First-principles data

| crystal | space group | system | theory | remark | surface energy σ [J m-2] |
|---|---|---|---|---|---|
| In₅P₂As₃ | #160 | (112̄0)-oriented surface, 8.5 Å film | PBEsol | - | 0.58 |
| PNbS₄ | #82 | (100)-oriented surface, 5.6 Å film | r2SCAN | doubtful: the cells may differ in a second way, such as a distortion that only some of them made, so their differences needn't come from the stated change | 0.22 |